Calculated properties

Compound & Symmetry & Functional & Band gap with spin-orbit coupling in r2SCAN [eV] \\
\hline
ZrPdSn & F-43m & r2SCAN with spin-orbit coupling & 0.53 \\